First-principles data

Within r2SCAN+rVV10, a Hf atom (in Br3Hf; bonded to 3 Br, and to 3 O of the surface) of the adsorbed product of the step O-H* + HfBr4 → O-HfBr3* + HBr on surface-hydroxylated m-HfO2(-111) (2.3 OH_t and 2.3 OH_br per nm²) (coverage = 0.76/nm2) (remark: the product may have lower forms) is found to have a shortest bond length Hf-Br of 2.51 Å, a longest bond length Hf-Br of 2.75 Å, a shortest bond length Hf-O (to the surface) of 1.99 Å, a longest bond length Hf-O (to the surface) of 2.21 Å and a height above the adsorbate-free surface's top heavy atom of 0.6 Å. Within r2SCAN+rVV10, a Hf atom (bonded to 4 Br, and to O and 2 Ru of the surface) of intact adsorbed HfBr4 on O(2×2)/Ru(0001) surface with hcp-site O at 1/4 ML coverage (coverage = 0.99/nm2) (remark: partly dissociated, with a bond stretched by over 18%; a bond of the surface opens) is found to have a shortest bond length Hf-Br of 2.49 Å, a longest bond length Hf-Br of 2.93 Å, a bond length Hf-O (to the surface) of 1.92 Å, a shortest bond length Hf-Ru (to the surface) of 3.08 Å, a longest bond length Hf-Ru (to the surface) of 3.11 Å and a height above the adsorbate-free surface's top heavy atom of 1.3 Å. Within r2SCAN+rVV10, a Hf atom (in Br3Hf; bonded to 3 Br, and to 3 O of the surface) of the adsorbed product of the step O-H* + HfBr4 → O-HfBr3* + HBr on α-Al2O3 (0001) (hydroxylated, bridging OH: 15.3 nm⁻²) (coverage = 0.73/nm2) (remark: the product may have lower forms) is found to have a shortest bond length Hf-Br of 2.56 Å, a longest bond length Hf-Br of 2.61 Å, a shortest bond length Hf-O (to the surface) of 1.97 Å, a longest bond length Hf-O (to the surface) of 2.24 Å and a height above the adsorbate-free surface's top heavy atom of 1.6 Å.